{"compound": "YMnTe3", "space_group": "Pnma", "method": "r2SCAN+rVV10", "formation enthalpy [eV atom⁻¹]": -1.00}
{"compound": "FeTiB₂O₆", "space_group": "C2/c", "method": "r2SCAN+U", "theoretical Eg [eV]": 0.87}
{"compound": "NbV2Ga", "space_group": "P42/mmc", "system": "(212) surface", "method": "r²SCAN", "surface formation energy [J m-2]": 2.22}
{"compound": "intermetallic HfTi₂", "space_group": "P6/mmm", "system": "(21-30) facet", "method": "r²SCAN", "WF [eV]": 3.98}
{"compound": "CuHfF2", "space_group": "P-4", "method": "r²SCAN", "remark": "the magnetic order is undecided", "magnetic moment per atom [Bohr magnetons per atom]": 0.05}
{"compound": "Ge₄Mo₂O₉", "space_group": "Pbam", "method": "r2SCAN+U", "density [g/cm3]": 5.03}
{"compound": "BaLaFe3O7", "space_group": "P21", "method": "r2SCAN+U", "elastic shear modulus [GPa]": 36, "Young's modulus (Y) [GPa]": 97}
{"compound": "Co2B2O3Se3", "space_group": "P-1", "method": "r2SCAN+rVV10", "formation enthalpy [eV atom⁻¹]": -1.38}
{"compound": "BaMnSc2S5", "space_group": "Cmcm", "method": "r²SCAN", "mean atomic volume [Å³ per atom]": 21.9}
{"compound": "zirconium niobium silicide (ZrNbSi₂)", "space_group": "P2₁/m", "method": "r²SCAN", "formation enthalpy [eV atom⁻¹]": -0.77}
{"compound": "triuranium silicide", "space_group": "P4₂/mmc", "system": "no spin", "method": "r²SCAN", "density [g/cm3]": 15.52, "atomization energy per atom [eV atom⁻¹]": 5.22, "total DOS at the Fermi energy [per eV per atom]": 2.507, "experiment": "U3Si (ε, body-centred tetragonal, I4/mcm): density = 15.58 g/cm³ (theoretical density)"}
{"compound": "zirconium antimonide (Zr₄Sb₃)", "space_group": "I-43d", "system": "(2 1 1) facet", "method": "r²SCAN", "surface formation energy [J m-2]": 1.28}